* diamond (C), tin–beryllium complex (Sn_C–Be_C), charge 0, atom: Be with 6 C at 1.66 to 1.89 Å and 1 Sn at 2.06 Å, part of the defect: HSE06 ΔSCF on r2SCAN geometries (remark: such values missed their lab check, which had only other elements; one k-point can split like atoms by about 0.3 eV) core-level Be 1s binding-energy shift (relative to Be on C's site at charge -2) 7.24 eV
* beta-Ga₂O₃ [C2/m], tin–beryllium complex (Sn_Ga–Be_Ga), charge 0, on the Ga site with 4 O at 1.84 to 1.87 Å and the Ga site with 6 O at 1.94 to 2.08 Å, atom: Be with 4 O at 1.62 to 1.91 Å, part of the defect: r2SCAN ΔSCF (remark: such values missed their lab check, which had only other elements) core-level Be 1s binding-energy shift (relative to Be on Ga's site at charge -1) 0.33 eV
* InP, sulfur–beryllium complex (S_P–Be_In), charge 0, atom: Be with 3 P at 2.22 Å and 1 S at 2.36 Å, part of the defect: r2SCAN ΔSCF (remark: such values missed their lab check, which had only other elements; one k-point can split like atoms by about 0.3 eV) core-level Be 1s binding-energy shift (relative to Be on In's site at charge -1) 0.77 eV
* wurtzite BeO [P63mc], B on Be's site next to F on O's site, charge -2, atom: Be with 2 O at 1.65 to 1.67 Å, 1 F at 1.73 Å and 1 B at 1.90 Å, 1.7 Å from the defect: HSE06 ΔSCF on r2SCAN geometries (remark: such values missed their lab check, which had only other elements) core-level Be 1s binding-energy shift (relative to the perfect crystal) -1.95 eV
* 4H-SiC [P6₃mc], nitrogen–beryllium complex (N_C–Be_Si), 4H polytype, charge -1, on the Si site with 4 C at 1.89 to 1.90 Å and the C site with 4 Si at 1.88 to 1.90 Å, atom: Be with 3 C at 1.85 to 1.86 Å and 1 N at 2.09 Å, part of the defect: HSE06 ΔSCF on r2SCAN geometries (remark: such values missed their lab check, which had only other elements) core-level Be 1s binding-energy shift (relative to Be on Si's site at charge -2) 1.10 eV